crystal, case, functional, remark, result
zinc at the coincidence-lattice interface between Ru(0001) and the N-terminated (0001) face of WC-type TaN, "one solute atom per 1.01 nm², matched at 16:13 surface cells, rotated by 13.9°, TaN strained by 2.2% and 2.2%", RPBE, "the same calculation in r2SCAN missed its lab check; an idealized interface, with no sites tried inside the TaN; the fracture surfaces are metastable", "change in Griffith work of interfacial separation per solute atom (Rice-Wang, negative if embrittling), solute on the TaN fracture surface 0.44 eV"
Y at a Σ17(530)[001] STGB of bcc Mo, one solute atom per 0.87 nm², r2SCAN meta-GGA, only its sign was checked against measurements, "change in ideal work of separation per segregant atom, Rice-Wang thermodynamic model, segregant at its most favourable site on either fracture surface (negative if embrittling) -2.14 eV; change in ideal work of separation per area, solute in its most stable free-surface site on either side -0.39 J/m²"
interstitial N at the coincidence interface of tetragonal MoSi2(110) with N-terminated wurtzite AlN(000-1), "one solute atom per 0.71 nm², matched at 4:9 surface cells, rotated by 0.1°, AlN strained by -2.8% and -3.1%", RPBE, "the same calculation in r2SCAN missed its lab check; an idealized interface, with no sites tried inside the AlN; on the faces it's nearly two separate defects; may depend strongly on the coverage; the conductor would break within itself first; the fracture surfaces are metastable", "change in Griffith work of interfacial separation per solute atom (Rice-Wang, negative if embrittling), solute on the MoSi2 fracture surface -1.19 eV"
Mn in place of Al at the coincident-lattice interface between the Al-terminated (001) face of θ-CuAl2 and the Ta-terminated (0001) face of WC-type TaN, "one solute atom per 1.08 nm², matched at 3:15 surface cells, rotated by 15°, TaN strained by 0.1% and -3.7%", RPBE, "the same calculation in r2SCAN missed its lab check; an idealized interface, with no sites tried inside the TaN; the fracture surfaces are metastable; the conductor would break within itself first", "change in Griffith work of interfacial separation per solute atom (Rice-Wang, negative if embrittling), solute on the TaN fracture surface 0.33 eV"
La segregated at the Σ5 (310)[001] symmetric tilt grain boundary in fcc Cu, one solute atom per 0.81 nm², RPBE, only its sign in r2SCAN was checked against measurements, "change in ideal work of separation per segregant atom, Rice-Wang thermodynamic model, segregant at its most favourable site on either fracture surface (negative if embrittling) -0.42 eV"
interstitial O at the Σ3 (112)[1-10] symmetric tilt grain boundary in rock-salt TiN, one solute atom per 0.88 nm², RPBE, not checked against measurements, "Rice-Wang strengthening energy per solute atom (positive = strengthening, negative = embrittling), solute left at its as-cleaved site 0.60 eV"
"grain-boundary H in fcc Au, S11 (113)[1-10] symmetric tilt boundary", one solute atom per 0.71 nm², DFT (PBEsol), only its sign in r2SCAN was checked against measurements, "change in ideal work of separation per segregant atom, Rice-Wang thermodynamic model, segregant at its most favourable site on either fracture surface (negative if embrittling) -0.72 eV"
Zn-doped Σ5 (001) twist grain boundary in fcc Ir, one solute atom per 0.74 nm², RPBE, only its sign in r2SCAN was checked against measurements, "change in ideal work of separation per segregant atom, Rice-Wang thermodynamic model, segregant at its most favourable site on either fracture surface (negative if embrittling) -0.83 eV"